formula & symmetry & case & functional & result \\
\hline
C3 Cu2 N3 O3 Re1 & R3, No. 146 & - & DFT (r2SCAN) & magnetic moment 0.00 μB/atom \\
Ba2 Co1 O6 Ru1 & P6$_3$mc, No. 186 & - & DFT (r2SCAN) & ρ 6.71 g/cc; energy above the lowest-energy combination of other phases 17 meV per atom; E$_{coh}$ per atom 5.29 eV/atom \\
ordered Ga$_{0.5}$Al$_{0.5}$N & Pmc2$_1$, No. 26 & - & DFT (PBE) & calculated minimum direct band gap 2.84 eV \\
Cr1 F6 Fe1 & R$\bar{3}$, No. 148 & start: HSE06 & G₀W₀@HSE06 & G0W0 quasiparticle band gap with an HSE06 starting point 5.98 eV; spin-conserving E$_g$^dir (G0W0/HSE06) 5.99 eV; energy separation between spin-up and spin-down conduction band minima from one-shot GW on HSE06 2.37 eV; valence band edge spin splitting (HSE06+G0W0) 1.69 eV \\
Ba1 Fe1 O6 Te1 & C2/c, No. 15 & - & r2SCAN+U & cell volume per atom 14.9 Å³/atom \\
Cr(OH)F$_2$·H$_2$O & Cc, No. 9 & - & r2SCAN+U+rVV10 & formation energy from the elements -1.88 eV/atom \\
Ba1 O6 Pb1 Tc2 & Pmc2$_1$, No. 26 & - & DFT (r2SCAN) & ρ 8.18 g/cc; E$_{coh}$ per atom 5.39 eV/atom \\
Be1 Cu4 Te2 & R$\bar{3}$m, No. 166 & - & PET-MAD, harmonic (on a structure that the potential relaxed and DFT didn't) & minimum optical mode frequency at Γ from a machine-learning force field (MLFF, imaginary modes negative) 25 cm⁻¹; highest zone-centre mode wavenumber from an ML force field neglecting LO/TO splitting 269 cm⁻¹; lowest vibrational wavenumber among modes that double the unit cell (machine-learned force field, negative when imaginary) -60 cm⁻¹; imaginary soft-mode frequency from an ML potential (most negative value, 0 if none) -60 cm⁻¹; phonon ω$_{max}$ (MLIP) 306 cm⁻¹ \\